dielectric-dependent r²SCAN hybrid on r²SCAN geometries run on hexagonal gallium nitride (P6_3mc, no. 186), Cd substituting for Ga at an undissociated basal screw dislocation, Burgers vector 1/3⟨11-20⟩, line along ⟨11-20⟩, core structure: shuffle set, in the middle of a six-membered ring, one defect per 12.7 Å of line (remark: the same calculation in r2SCAN missed its lab check in Si) finished: defect–dislocation interaction energy at defect charge q = -1, with attraction counted as positive = 1.18 eV
r²SCAN run on cubic gallium arsenide (F-43m, no. 216), substitutional Mn on the Ga site at the Ga core of the undissociated 60° dislocation, Burgers vector 1/2⟨110⟩, line along ⟨110⟩, glide plane (111), core structure: glide set, with a 5/7 ring and a single period, one defect per 16.0 Å of line (remark: this method missed its lab check in Si; includes the potential of a charged line, which depends on the cell) finished: defect–dislocation interaction energy at defect charge q = -1, with attraction counted as positive = 0.57 eV
r²SCAN run on cubic silicon carbide (F-43m, no. 216), Sc_Si at the Si core of the 90° Shockley partial dislocation, Burgers vector 1/6⟨112⟩, line along ⟨110⟩, glide plane (111), core structure: glide set, with the double-period reconstruction, one defect per 12.3 Å of line (remark: this method missed its lab check in Si) finished: defect–dislocation binding energy at midgap EF, q = +1 at the core and q = -1 in the bulk, positive for attraction = 2.34 eV, defect–dislocation interaction energy at defect charge q = 0, with attraction counted as positive = 2.65 eV, defect–dislocation interaction energy at defect charge q = -1, with attraction counted as positive = 1.46 eV
HSE06 on r²SCAN geometries run on cubic silicon (Fd-3m, no. 227), Pd_i at the interstitial-type Frank partial, Burgers vector 1/3⟨111⟩, line along ⟨110⟩, fault plane (111), core structure: 5/7 ring, with every atom fourfold, one defect per 15.4 Å of line (remark: the same calculation in r2SCAN missed its lab check) finished: defect–dislocation interaction energy at defect charge q = 0, with attraction counted as positive = 1.02 eV
dielectric-dependent r²SCAN hybrid on r²SCAN geometries run on GaP (F-43m), interstitial Li at the perfect screw dislocation, Burgers vector 1/2⟨110⟩, line along ⟨110⟩, core structure: glide set, reconstructed with a double period, one defect per 15.4 Å of line (remark: the same calculation in r2SCAN missed its lab check in Si) finished: defect–dislocation binding energy at midgap EF, q = -1 at the core and q = +1 in the bulk, positive for attraction = 0.80 eV
HSE06 on r²SCAN geometries run on cubic indium phosphide (F-43m, no. 216), H_i at the In-terminated core of the 30° Shockley partial, Burgers vector 1/6⟨112⟩, line along ⟨110⟩, glide plane (111), core structure: glide set, with its core atoms paired along the line, one defect per 16.7 Å of line (remark: the same calculation in r2SCAN missed its lab check in Si; includes the potential of a charged line, which depends on the cell) finished: defect–dislocation interaction energy, attraction counted as positive, Fermi energy 0.83 eV above the valence band edge = 1.23 eV, defect–dislocation interaction energy, attraction counted as positive, Fermi energy 1.33 eV above the valence band edge = 1.23 eV
GGA-PBEsol run on cubic platinum (Fm-3m, no. 225), Pt-site Ni impurity at the 60° dislocation (b = 1/2⟨110⟩), b = 1/2⟨110⟩, ξ ∥ ⟨110⟩, (111) glide plane, defect repeated periodically every 8.3 Å along the line (remark: the same calculation in r2SCAN missed its lab check in other metals) finished: defect–dislocation interaction energy, with attraction counted as positive = 0.12 eV
r²SCAN on PBEsol geometries run on cubic niobium (Im-3m, no. 229), Co solute substituting for Nb at the screw dislocation with Burgers vector 1/2⟨111⟩, dislocation with b = 1/2⟨111⟩ lying along ⟨111⟩, defect–image distance 8.5 Å along the line (remark: this method missed its lab check in other metals; only the best place tried, as it's hardly bound or is repelled) finished: defect–dislocation interaction energy, with attraction counted as positive = 0.00 eV
RPBE on PBEsol geometries run on Ta (Im-3m), Cr on Ta's site at the 1/2⟨111⟩ 71° mixed dislocation, Burgers vector 1/2⟨111⟩, line along ⟨111⟩, glide plane (110), one defect per 8.5 Å of line (remark: the same calculation in r2SCAN missed its lab check) finished: defect–dislocation interaction energy, with attraction counted as positive = 0.64 eV
r²SCAN run on AlN (P63mc), Ni on Al's site at the threading edge (a-type) dislocation, Burgers vector 1/3⟨11-20⟩, line along [0001], glide plane (1-100), core structure: 4 ring, one defect per 10.0 Å of line (remark: this method missed its lab check in Si; the clean core has a lower form, which was corrected for; the core shifts or is rebuilt, so it depends on the defects' spacing) finished: defect–dislocation interaction energy at defect charge q = -1, with attraction counted as positive = 1.59 eV, defect–dislocation interaction energy at defect charge q = +1, with attraction counted as positive = 1.91 eV, defect–dislocation interaction energy at defect charge q = 0, with attraction counted as positive = 1.20 eV
RPBE on PBEsol geometries run on cubic silver (Fm-3m, no. 225), Ar_Ag at the 1/2⟨110⟩ edge dislocation, b = 1/2⟨110⟩, ξ ∥ ⟨112⟩, (111) glide plane, defect repeated periodically every 9.9 Å along the line (remark: the same calculation in r2SCAN missed its lab check) finished: defect–dislocation interaction energy, with attraction counted as positive = 0.49 eV
HSE06 on r²SCAN geometries run on cubic boron arsenide (F-43m, no. 216), N substituting for As at the B core of a 30° Shockley partial, Burgers vector 1/6⟨112⟩, line along ⟨110⟩, glide plane (111), core structure: glide set, with its core atoms paired along the line, one defect per 13.5 Å of line (remark: the same calculation in r2SCAN missed its lab check in Si) finished: defect–dislocation interaction energy at defect charge q = 0, with attraction counted as positive = 0.76 eV
r²SCAN run on cubic carbon (Fd-3m, no. 227), Ti_C at the 30° Shockley partial, Burgers vector 1/6⟨112⟩, line along ⟨110⟩, glide plane (111), core structure: glide set, with its core atoms paired along the line, one defect per 10.1 Å of line (remark: this method missed its lab check in Si) finished: defect–dislocation interaction energy, attraction counted as positive, Fermi energy 0.07 eV above the valence band edge = 3.88 eV, defect–dislocation interaction energy, attraction counted as positive, Fermi energy 4.16 eV above the valence band edge = 4.78 eV
r²SCAN run on cubic gallium antimonide (F-43m, no. 216), Cu_Ga at the Ga core of the 30° Shockley partial dislocation, Burgers vector 1/6⟨112⟩, line along ⟨110⟩, glide plane (111), core structure: glide set, with its core atoms paired along the line, one defect per 17.3 Å of line (remark: this method missed its lab check in Si) finished: defect–dislocation interaction energy, attraction counted as positive, Fermi energy 0.09 eV above the valence band edge = 0.26 eV, defect–dislocation interaction energy, attraction counted as positive, Fermi energy 0.36 eV above the valence band edge = -0.06 eV
HSE06 on r²SCAN geometries run on cubic germanium (Fd-3m, no. 227), Pd_Ge at the 30° Shockley partial, Burgers vector 1/6⟨112⟩, line along ⟨110⟩, glide plane (111), core structure: glide set, with its core atoms paired along the line, one defect per 16.1 Å of line (remark: the same calculation in r2SCAN missed its lab check in Si; an electronic state is unsure) finished: defect–dislocation interaction energy, attraction counted as positive, Fermi energy 0.11 eV above the valence band edge = 1.15 eV, defect–dislocation interaction energy, attraction counted as positive, Fermi energy 0.61 eV above the valence band edge = 1.44 eV